DFT results

compound & symmetry & case & method & result \\
\hline
In2Ni2BiSb & P-4m2 & - & PBEsol+DMFT & long-time d-shell moment in the paramagnet (maximum over sites) 0.047 μ_B; largest unscreened (instantaneous) d-shell local moment 0.944 μ_B; quasiparticle mass enhancement 1.170 \\
RuPdZnGa & Pmmm & - & PBEsol+DMFT & long-time d-shell moment in the paramagnet (maximum over sites) 0.086 μ_B; largest unscreened (instantaneous) d-shell local moment 1.405 μ_B; quasiparticle mass enhancement 1.165 \\
TaRh & P4/mmm, tetragonal & - & PBEsol+DMFT & long-time d-shell moment in the paramagnet (maximum over sites) 0.034 μ_B; largest unscreened (instantaneous) d-shell local moment 1.252 μ_B; quasiparticle mass enhancement 1.034 \\
YCoBN & P4/nmm & - & PBEsol+DMFT & long-time d-shell moment in the paramagnet (maximum over sites) 0.122 μ_B; largest unscreened (instantaneous) d-shell local moment 1.421 μ_B; quasiparticle mass enhancement 1.346 \\
CrGe$_{4}$ & Im$\bar{3}$m, cubic & - & PBEsol+DMFT & long-time d-shell moment in the paramagnet (maximum over sites) 1.446 μ_B; largest unscreened (instantaneous) d-shell local moment 2.334 μ_B \\
TiNbO$_{4}$ & I$\bar{4}$m2, tetragonal & - & PBEsol+DMFT & long-time d-shell moment in the paramagnet (maximum over sites) 0.810 μ_B; largest unscreened (instantaneous) d-shell local moment 1.360 μ_B \\
Cu2NiSiO4 & P2/m & +1.6% uniaxial strain along [001] & PBEsol+DMFT & long-time d-shell moment in the paramagnet (maximum over sites) 1.869 μ_B; largest unscreened (instantaneous) d-shell local moment 1.906 μ_B \\
TaVGa$_{2}$ & Amm2, orthorhombic & - & PBEsol+DMFT & long-time d-shell moment in the paramagnet (maximum over sites) 0.205 μ_B; largest unscreened (instantaneous) d-shell local moment 1.884 μ_B; quasiparticle mass enhancement 1.229 \\
TaTiVN3 & P3 & - & PBEsol+DMFT & long-time d-shell moment in the paramagnet (maximum over sites) 0.164 μ_B; largest unscreened (instantaneous) d-shell local moment 1.724 μ_B; quasiparticle mass enhancement 1.167 \\
TiZnIn2 & P4/mmm & - & PBEsol+DMFT & long-time d-shell moment in the paramagnet (maximum over sites) 0.176 μ_B; largest unscreened (instantaneous) d-shell local moment 1.707 μ_B; quasiparticle mass enhancement 1.196 \\
TiTaPtAl$_{5}$ & Pmm2, orthorhombic & - & PBEsol+DMFT & long-time d-shell moment in the paramagnet (maximum over sites) 0.181 μ_B; largest unscreened (instantaneous) d-shell local moment 1.655 μ_B; quasiparticle mass enhancement 1.077 \\
W5Nb3 & Pm & - & PBEsol+DMFT & long-time d-shell moment in the paramagnet (maximum over sites) 0.103 μ_B; largest unscreened (instantaneous) d-shell local moment 1.723 μ_B; quasiparticle mass enhancement 1.039 \\